{"compound": "BaSrAl4", "space_group": "Imm2", "method": "r²SCAN", "remark": "doubtful", "resistivity at 300 K [μΩ cm]": 31.4}
{"compound": "Ir1 Ru1", "space_group": "I4₁/amd, #141", "method": "r²SCAN", "resistivity at 300 K [μΩ cm]": 7.1}
{"compound": "Al6 Hf1 Y1", "space_group": "P6̄m2, #187", "method": "PBEsol", "resistivity at 300 K [μΩ cm]": 64.5}
{"compound": "Al2 Ge2 La1", "space_group": "I4/mmm, #139", "method": "PBEsol", "resistivity at 300 K [μΩ cm]": 25.9}